{"formula": "monoclinic HfO2", "case": "hafnium-site lead (PbHf), M_tot = 1 μ_B at q = -1, M_tot = 0 μ_B at q = -2", "xc": "HISS", "remark": "one charge is never the lowest (negative U); such values missed their lab check", "emission width at 0 K (electron capture at charge -1) [eV]": 0.62}
{"formula": "beta-Si3N4", "case": "silicon-site lead (PbSi), M_tot = 0 μ_B at q = 0, M_tot = 1 μ_B at q = -1", "xc": "HISS", "remark": "one charge is never the lowest (negative U); such values missed their lab check", "emission width at 0 K (electron capture at charge 0) [eV]": 0.62, "emission width at 0 K (hole capture at charge -1) [eV]": 0.63}
{"formula": "Si", "case": "bismuth-vacancy complex (VSi–BiSi), M_tot = 2 μ_B at q = +1, M_tot = 1 μ_B at q = 0", "xc": "HISS", "remark": "the spin is unsure; may be a broken-symmetry spin state; such values missed their lab check", "emission width at 0 K (electron capture at charge +1) [eV]": 0.11, "emission width at 0 K (hole capture at charge 0) [eV]": 0.10}
{"formula": "monoclinic ZrO2", "sg": "P21/c", "case": "zirconium-site rhenium (ReZr), M_tot = 3 μ_B at q = 0, M_tot = 2 μ_B at q = -1", "xc": "DD-r2SCAN", "remark": "the host also self-traps holes; such values missed their lab check", "emission width at 0 K (hole capture at charge -1) [eV]": 0.55}
{"formula": "4H-SiC", "sg": "P63mc", "case": "interstitial Co, net spin 2 μB at charge +1 and 1 μB at charge 0, in a metastable form at charge +1", "xc": "DD-r2SCAN", "remark": "one charge is never the lowest (negative U); such values missed their lab check", "emission width at 0 K (electron capture at charge +1) [eV]": 0.34, "emission width at 0 K (hole capture at charge 0) [eV]": 0.33}
{"formula": "c-In2O3", "case": "indium-site molybdenum (MoIn), In site type: 6 × O at mean 2.19 Å, spin polarization 0 μB at q = +3 and 1 μB at q = +2", "xc": "DD-r2SCAN", "remark": "the host also self-traps holes; such values missed their lab check", "emission width at 0 K (hole capture at charge +2) [eV]": 0.49}
{"formula": "alpha-quartz SiO2", "case": "silicon-site rhenium (ReSi), μ_tot(q = 0) = 1 μB, μ_tot(q = -1) = 2 μB, q = -1 in a metastable atomic configuration", "xc": "HISS", "remark": "such values missed their lab check", "emission width at 0 K (electron capture at charge 0) [eV]": 0.66, "emission width at 0 K (hole capture at charge -1) [eV]": 0.63}
{"formula": "beta-Ga2O3", "sg": "C2/m", "case": "vacancy on the oxygen sublattice (VO), O site with 4 Ga ligands, mean bond length 2.01 Å, net spin moment 0 μB when the charge is +2 and 1 μB when it is +1, metastable geometry at charge +1", "xc": "HSE06", "remark": "one charge is never the lowest (negative U); the host also self-traps holes; such values missed their lab check", "emission width at 0 K (hole capture at charge +1) [eV]": 0.53}
{"formula": "GaN", "case": "interstitial hydrogen atom next to gallium-site germanium (H(i)–Ge(Ga)), μ_tot(q = +1) = 1 μB, μ_tot(q = 0) = 0 μB, q = 0 in a metastable atomic configuration", "xc": "r2SCAN", "remark": "one charge is never the lowest (negative U); the pair isn't bound at some charges; such values missed their lab check", "emission width at 0 K (hole capture at charge 0) [eV]": 0.43}
{"formula": "alpha-Al2O3", "sg": "R-3c", "case": "oxygen-site bromine (BrO), M_tot = 2 μ_B at q = +3, M_tot = 1 μ_B at q = +2", "xc": "DD-r2SCAN", "remark": "one charge is never the lowest (negative U); the spin is unsure; such values missed their lab check", "emission width at 0 K (electron capture at charge +3) [eV]": 0.75}
{"formula": "InGaZnO4", "sg": "P2/m", "case": "oxygen–gallium divacancy (VO–VGa), cations ordered, O site, first shell of 2 Ga + 2 Zn with mean distance 1.99 Å, m_tot = 1 μB at q = +2 and 2 μB at q = +1, metastable (not lowest-energy) state at q = +2", "xc": "DD-r2SCAN", "remark": "may be a broken-symmetry spin state; one charge is never the lowest (negative U); such values missed their lab check", "emission width at 0 K (electron capture at charge +2) [eV]": 0.49}